First-principles data

With PBE+SOC, we obtain for bct tin (001) (I4/mmm) (10.5 Å film) a work function of 3.85 eV. Measurements on Sn (I41/amd) find a work function of 4.4 eV (clean surface in vacuum).

Calculations on Ga4TeSe3 (P3m1) with PBE+D3(BJ) yield an elastic constant C13 of 9.97 GPa, an elastic constant C33 of 37.11 GPa and an elastic constant C44 of 9.26 GPa.

Calculations on HfTiSi2C4 (P3m1) with DFT-PBEsol yield a lattice constant a of 3.229 Å and a lattice constant c of 10.88 Å.

With MACE-MPA-0 (machine-learned potential), we obtain for beta-LiPb (110) (Pm-3m) (9.9 Å film) a surface energy of 0.40 J/m2.

Calculations on a neutral missing In atom in In2AlSb3 (I-4m2) (30-atom cell, from the pure elements) with PET-OMAD-S (machine-learned potential) yield a formation energy of 2.13 eV.

With PBE+rVV10L, we obtain for orthorhombic perovskite SRO (001) (8.3 Å film) (remark: doubtful: it includes the strain energy of another functional's geometry) a surface energy of 1.30 J/m2.

Calculations on the (100) surface of GeZrO4 (Cmmm) (13.2 Å film) with rigid-ion Morse (force field) yield a surface energy of 2.29 J/m2.

With PBE0@PBE, we obtain for cristobalite-type aluminum phosphate (100) (I-4) (5.1 Å film) a calculated smallest direct gap of 8.260 eV.

With r2SCAN+rVV10, we obtain for neutral Mo on the S site in molybdenite (molybdenum disulfide) (P63/mmc) (24-atom cell) a mean outward shift of the defect site's first shell of neighbours of -0.044 Å and a largest shift of a host atom of 0.070 Å.

Calculations on neutral interstitial Se in Cu2SeTe (Pmm2) (32-atom cell, from the pure elements) with PBE+D3(BJ) (remark: doubtful) yield a formation energy of 1.87 eV.

With DFT (LDA), we obtain for a neutral missing Zr atom in ZrMo2 (I41/amd) (under -0.8% of biaxial strain in the (001) plane, 24-atom cell, Mo-rich) (remark: doubtful: it includes the strain energy of another functional's geometry) a formation energy of 5.24 eV.

With DFT-r2SCAN, we obtain for HfTiGeSi3 (100) (C2) (4.3 Å film) a surface energy of 1.41 J/m2.

With DFT (LDA), we obtain for ScVSi2 (Pmc21) (remark: doubtful: it includes the strain energy of another functional's geometry) a formation energy of -0.63 eV/atom.

Calculations on a C-for-N substitution (site 4 of 4) in TaMoN2 (P3m1) (25% C) with DFT-r2SCAN yield a density of states within about 0.4 eV of the Fermi level of 0.327 states/eV per atom.

With r2SCAN+rVV10, we obtain for MgZnO2 (010) (Pmc21) (16.8 Å film) a surface energy of 1.58 J/m2.

Calculations on a Zn-for-In substitution (next to 2 As and 2 Sb) in In3AsSb2 (Imm2) (6.67% Zn) with PBEsol+D3(BJ) yield a calculated gap between filled and empty levels of 0.000 eV.